{"formula": "α-cristobalite SiO2(101) with single silanols (one OH per surface Si) at 4.9 per nm²", "case": "reaction O-AlMeCl* + NH3 → O-AlCl(NH2)* + CH4 (co-reactant's ligand exchange; following O-H* + AlMe2Cl → O-AlMeCl* + CH4; the grafted Al is bonded to one O and one OH of the surface), in-plane supercell area 1.63 nm²", "xc": "r²SCAN+rVV10", "remark": "the saddle covers only part of the step", "q_Bader of the reacting O atom at the TS [e]": -1.55, "q_Bader of the reacting Al atom at the TS [e]": 2.53, "q_Bader of the reacting C atom at the TS [e]": -0.69, "q_Bader of the reacting N atom at the TS [e]": -1.40}
{"formula": "vapor-phase elimination of atomic Cl from WCl5 to give WCl4", "xc": "PBE0-D3(BJ)//ωB97X-D3(BJ)", "remark": "not checked against measurements", "energy required to break the bond at T = 0 K [eV]": 2.78}
{"formula": "gas-phase dissociative electron attachment e⁻ + GeH3(OtBu) → GeH2(OtBu)⁻ + H", "xc": "r²SCAN-D4//ωB97X-D3(BJ)", "remark": "not checked against measurements", "thermochemical reaction threshold ΔE(0 K) [eV]": 1.64}
{"formula": "4H-SiC", "case": "interstitial carbon adjacent to phosphorus incorporated on the carbon sublattice (C_i–P_C), 4H polytype, charge -1, C1 symmetry, local vibrational mode: the 2nd highest of 2", "xc": "HSE06 at r²SCAN's lattice", "harmonic frequency [cm-1]": 1033}
{"formula": "hafnium silicide (HfSi2)", "sg": "Cmcm, No. 63", "case": "off-stoichiometric, +0.2 at.% Hf", "xc": "PBEsol + transition-state theory with r²SCAN vibrations", "remark": "the same calculation in r2SCAN missed its lab check on diffusion in compounds; a lower path may exist", "local Arrhenius slope −kB ∂ln D/∂(1/T) at 300 °C for net-transport, non-tracer D of Hf along c [eV]": 1.88, "lg D of Hf parallel to c at 100 °C, mass-transport diffusivity rather than tracer diffusivity, D in cm² s⁻¹": -31.2, "lg D of Hf parallel to c at 300 °C, mass-transport diffusivity rather than tracer diffusivity, D in cm² s⁻¹": -22.3, "lg D of Hf parallel to c at 400 °C, mass-transport diffusivity rather than tracer diffusivity, D in cm² s⁻¹": -19.9}
{"formula": "reaction of OH⁻ with the cyclic SiF2O(SiH2O) cluster in water (strained SiO2 model, breaking the Si–O bond of SiF2-O)", "case": "3 extra explicit H2O, [etchant] = 1 M, associative pathway", "xc": "PBE0-D3(BJ)/SMD//B3LYP-D4", "remark": "this method missed its lab check; the change with temperature is unreliable; rough, as its top isn't a saddle", "log10 of the Eyring rate constant per bond (s⁻¹) at 80 °C and 1 M etchant": 6.1}
{"formula": "hydroxylated m-ZrO2(-111) slab carrying 4.5 bridging OH per nm²", "case": "reaction Ru(tmm)(CO)3 → Ru(tmm)(CO)2* + CO (Ru(tmm)(CO)3 = tricarbonyl(trimethylenemethane)ruthenium) at a full inhibitor layer of trimethoxy(propyl)silane (bound by Si(nPr)(OMe)3 + H* → SiC5H13O2* + CH4O; 2.3 per nm²), less one molecule per cell,, at a gas pressure of 10 Pa, in a 1.33 nm² simulation cell", "xc": "transition-state theory on rev-vdW-DF2//r²SCAN+rVV10", "remark": "not checked against measurements; with estimated vibrations", "Arrhenius activation energy of the reaction from the adsorbed state at 250 °C [eV]": 1.93, "log10 of the surface reaction rate constant relative to the adsorbed state, k in s⁻¹, T = 250 °C": -5.5, "log10 of the reaction probability at 250 °C": -14.7}
{"formula": "monoclinic HfO2", "sg": "P21/c", "case": "La on Hf's site, charge +1, spin 1, about C1 symmetry, nucleus: Hf with 7 O at 2.02 to 2.29 Å, 3.92 Å from the atom with the most spin", "xc": "r²SCAN on HSE06 geometries", "remark": "a lower, rearranged state exists; the isotropic part lacks core polarization", "isotropic component of the ¹⁷⁷Hf hyperfine tensor [MHz]": 1.32, "¹⁷⁷Hf dipolar HFC A_dip (A∥ = A_iso + 2A_dip) [MHz]": 1.74}
{"formula": "vapor-phase elimination of atomic Cl from Hf(GeH3)Cl3 to give Hf(GeH3)Cl2", "xc": "ωB97M-V//ωB97X-D3(BJ)", "remark": "not checked against measurements", "energy required to break the bond at T = 0 K [eV]": 5.42}
{"formula": "gas-phase reaction e + TiF4(NH3) → TiF3(NH3) + F⁺ + 2e", "xc": "r²SCAN-D4//ωB97X-D3(BJ)", "remark": "not checked against measurements", "thermochemical reaction threshold ΔE(0 K) [eV]": 23.45}
{"formula": "SF6 on an otherwise clean Pt(111) surface", "case": "associative (non-dissociative) adsorption at 0.94 nm⁻²", "xc": "rev-vdW-DF2", "remark": "the same calculation in r2SCAN+rVV10 missed its lab check", "energy of adsorption, negative when adsorption is favorable [eV]": -0.21}
{"formula": "the reaction CH3C(CH3)(O)NC(CH3)N* → CH3C(CH3)NC(CH3)N* + O* on Cu(111)", "xc": "RPBE//rev-vdW-DF2", "activation energy from the adsorbed reactant [eV]": 0.80}
{"formula": "Mo", "sg": "Im-3m, No. 229", "case": "step edge parallel to [1-11] between (110) terraces, stepped (3 2 -1) face without reconstruction, monolayer steps, 6.4 Å terrace width, 10-coordinate Mo atom counting bonds up to 3.25 Å", "xc": "PBEsol", "z − z_bulk (z along the outward normal of the vicinal surface) [Å]": -0.09, "average bond length change relative to bulk [%]": -1.7, "mean energy of the filled d states (EF set to zero) [eV]": -2.39}
{"formula": "gaseous Ir(EtCp)(CO)", "xc": "PW6B95-D3(BJ)//ωB97X-D3(BJ)", "remark": "the singlet is spin-contaminated, so the true gap may be twice this; strong spin-orbit coupling is left out", "singlet–triplet energy difference (singlet minus triplet) [kJ mol⁻¹]": 3.1}
{"formula": "a-InGaZnO4 at a low density of 5.24 g/cm³", "case": "O atom (bonded to 1 Ga and 3 Zn; 2.77 Å from the defect) at an O vacancy holding one H (charge +1; as H on metal; the missing O was bonded to 1 In, 1 Ga and 1 Zn; nearest metals Ga at 1.5 Å, Zn at 2.4 Å, In at 3.3 Å, Zn at 3.4 Å and Zn at 3.4 Å)", "xc": "LAK on r²SCAN geometries", "remark": "such values missed their lab check; a learned potential made the glass", "¹⁷O quadrupolar coupling constant C_Q [MHz]": -1.41}
{"formula": "gas-phase reaction Hf(NMe2)3(OiPr) → Hf(NMe2)3 + OiPr", "xc": "a collision-limit estimate on PBE0-D3(BJ)", "remark": "not checked against measurements", "upper bound on log10(k∞/s⁻¹) at 200 °C": -35.1, "upper bound on log10(k∞/s⁻¹) at 300 °C": -25.6, "upper bound on log10(k∞/s⁻¹) at 400 °C": -18.9}
{"formula": "the gas-phase dissociation MnBr(CO)4 → Mn(CO)4 + Br", "xc": "PBE0-D3(BJ)//ωB97X-D3(BJ)", "remark": "not checked against measurements; a ground state's spin is unsure", "energy required to break the bond at T = 0 K [eV]": 3.23}
{"formula": "Si(100)-(2×1), with one F on each dimer atom", "case": "etch step (*Si)2(*SiF)SiF + MeOH(g) → (*Si)2(*SiF)Si(OCH3) + HF(g) (MeOH replacing F), 1.18 nm² cell", "xc": "r²SCAN+rVV10", "remark": "its k-points omit Γ, so the gap may be too wide", "slab HOMO energy vs. vacuum before the reaction step [eV]": -6.77, "energy of the lowest unoccupied state of the initial slab, referenced to vacuum [eV]": -5.34, "E_HOMO − E_vac of the slab (after the step, any gaseous product desorbed) [eV]": -6.26}
{"formula": "surface decomposition of TaCl2* to TaCl* + Cl* on the Al termination of Al3Ta(110)", "xc": "harmonic transition-state theory on r²SCAN+rVV10//rev-vdW-DF2", "remark": "the same calculation in rev-vdW-DF2 missed its lab check on barriers", "lg(k_fwd/s⁻¹) at 200 °C": 4.4, "lg(k_fwd/s⁻¹) at 300 °C": 5.8, "lg(k_fwd/s⁻¹) at 400 °C": 6.8, "log10(k_rev/s⁻¹) at 300 °C, per site at unit coverages": 9.3}
{"formula": "bare Co(0001)", "case": "reaction Hf(NMe2)4 → Hf(NMe2)3* + NMe2* (Hf(NMe2)4 = tetrakis(dimethylamido)hafnium) at a full inhibitor layer of aniline (bound by aniline → C6H6N* + ½ H2; 2.0 per nm²), less one molecule per cell,, 1.47 nm² cell, gas at 10 Pa", "xc": "transition-state theory on optB88-vdW//r²SCAN+rVV10", "remark": "not checked against measurements; from a constrained structure, not a true saddle; the product can fall back, so it assumes a further step that takes 1 s; the top may be a constrained point on the way into the layer; with estimated vibrations", "log10 of the net turnover frequency in s⁻¹ at 150 °C, neglecting competing reactions": 2.2, "log10 of the net turnover frequency in s⁻¹ at 250 °C, neglecting competing reactions": -1.6, "log10 of the net turnover frequency in s⁻¹ at 350 °C, neglecting competing reactions": -4.3}
{"formula": "gas-phase reaction CH3C(CH2)NC(CH3)NC(CH3)CH3 → CH3C(CH2)NCCH3 + CH3C(CH3)N", "xc": "CCSD(T)//PBE0-D3(BJ)", "remark": "not checked against measurements", "ΔrH(298 K) [kJ mol⁻¹]": 329.6}
{"formula": "a single Cu adatom on one layer of pseudomorphic Rh on Ir(111)", "xc": "transition-state theory on r²SCAN+rVV10", "remark": "not checked against measurements; the program warned about an electronic state; the added element's arrangement is assumed; only a scale, as the barrier is under 3 kT", "hopping rate per path in the easiest direction at 250 °C [s⁻¹]": 1.2e+11, "hopping rate per path in the easiest direction at 400 °C [s⁻¹]": 2.2e+11}
{"formula": "gas-phase reaction BiMe2(iPr) → BiMe2 + iPr", "xc": "PBE0-D3(BJ)", "remark": "not checked against measurements", "ΔH_diss(298 K) of the bond [kJ mol⁻¹]": 181.3, "reaction entropy at 298 K and 1 bar [J/(mol K)]": 188}
{"formula": "amorphous oxide of In and Zn in the atomic ratio 1:3", "case": "Zn atom (bonded to 4 O; 3.00 Å from the defect) at an O vacancy holding one H (charge -1; as H on metal; the missing O was bonded to 3 In and 1 Zn; nearest metals In at 1.7 Å, Zn at 2.0 Å, Zn at 2.2 Å, Zn at 2.7 Å and Zn at 3.0 Å)", "xc": "r²SCAN", "remark": "such values missed their lab check; a learned potential made the glass; it may ionize in a larger cell; metals trap two of the electrons, and in HSE06 such forms are almost never as stable as charge +1", "nuclear quadrupole coupling constant C_Q of ⁶⁷Zn [MHz]": -20.4, "η (EFG)": 0.69}